Computed values

1. Br6Rb2Zr, film with its surfaces parallel to the (111) planes, film thickness ~12 Å, plane indexed on the ordered lattice, Cs replacing the outermost Rb atoms: HISS ionization potential 7.37 eV
2. Ag2Na2Se4Th(001) surface [C2/m, No. 12], 20.8-Å-thick slab: HISS ionization potential 4.69 eV
3. NaSSeY(11-20) surface [R3m, No. 160], 4.0-Å-thick slab: vdW-DF3-opt2 ionization potential 5.79 eV
4. Ba5Bi2O2(110) surface [C2/m, No. 12], 10.3-Å-thick slab: HSE12 ionization potential 3.53 eV
5. O4TaTi(010) surface [P2/c, No. 13], 5.6-Å-thick slab: DFT-HSE06 ionization potential 5.38 eV
6. BaSiSr(100) surface [Pnma, No. 62], 16.8-Å-thick slab: DFT-r2SCAN ionization potential 1.79 eV
7. AgBaInP2(001) surface [C2/m, No. 12], 9.1-Å-thick slab: DFT-HSE06 ionization potential 3.25 eV
8. LaOPZn(100) surface [P4/nmm, No. 129], 12.0-Å-thick slab: BEEF-vdW ionization potential 4.11 eV
9. KLiZnTe2 [C2/m], (100) surface, 12.0 Å film: DFT (LDA) ionization potential 4.18 eV
10. Pb3SSe4Sn2(100) surface [I4/mmm, No. 139], 4.2-Å-thick slab: DFT-r2SCAN ionization potential 4.90 eV
11. Mg3SSe2 [Cc], (010) surface, 12.4 Å film: N12-SX ionization potential 6.66 eV
12. Al2As4BIn(11-20) surface [R3m, No. 160], 9.8-Å-thick slab: HSE12 ionization potential 5.26 eV
13. HgS3Zn2(100) surface [Imm2, No. 44], 3.9-Å-thick slab: DFT (LDA) ionization potential 6.17 eV
14. O3OsTl(11-20) surface [R-3, No. 148], 8.2-Å-thick slab: DFT-HSE06 ionization potential 4.68 eV
15. orthorhombic InLiS2(100) surface, 13.8-Å-thick slab: DFT-PBEsol ionization potential 5.98 eV
16. AsBaCdF(100) surface [P4/nmm, No. 129], 6.6-Å-thick slab: WC ionization potential 3.40 eV
17. MgS(10-10) surface [P63mc, No. 186], 3.5-Å-thick slab: r2SCAN+D3(BJ) ionization potential 4.90 eV
18. ST12 Ge(100) surface, 14.8 Å layer with hydrogen surface passivation: DFT-PBEsol ionization potential 4.87 eV
19. ordered InP0.5As0.5(010) surface [Pmn21, No. 31], 17.0-Å-thick slab: HISS ionization potential 5.55 eV
20. Mo2S2SeTe [Cm, No. 8], freestanding sheet, N = 2 layers: DFT (LDA) (remark: doubtful) ionization potential 5.83 eV
21. HfS9SeSn4, freestanding sheet: DFT-PBEsol ionization potential 6.11 eV
22. Fe2Ga2S5 [P-3m1], sheet, 1 layer: r2SCAN+rVV10 (remark: not the ground state) ionization potential 4.34 eV
23. BCsH4(001) surface [F-43m, No. 216], 3.6-Å-thick slab: r2SCAN+D3(BJ) ionization potential 6.56 eV
24. BaPb4Se5(010) surface [Immm, No. 71], 12.4-Å-thick slab: DFT-r2SCAN ionization potential 4.39 eV
25. Ge2Si3Sn(100) surface [I-4m2, No. 119], 8.0 Å layer with hydrogen surface passivation: DFT-PBEsol ionization potential 4.32 eV
26. I6InY [C2, No. 5], freestanding sheet, 1 ML: HSE06+D3 ionization potential 7.17 eV
27. AlAuS2(010) surface [P2/c, No. 13], 10.6-Å-thick slab: DFT-HSE06 ionization potential 5.90 eV
28. N2NbOY(010) surface [Pmc21, No. 26], 18.5-Å-thick slab: DFT-r2SCAN ionization potential 5.33 eV
29. δ-GaSe, freestanding sheet, N = 2 layers: rev-vdW-DF2 ionization potential 5.67 eV [experimental value: GaSe (phase not stated): ionisation energy 5.4 eV]
30. BaCaCdAsBi [Cmc21], (110) surface, 8.9 Å film: SCAN+rVV10 ionization potential 3.48 eV
31. Ag2SnTe3(110) surface [Cmc21, No. 36], 6.7-Å-thick slab: DFT-HSE06 ionization potential 5.57 eV
32. VPO5, neutral V-on-P antisite in a sheet, 28-atom cell: PBEsol+U ionization potential 7.68 eV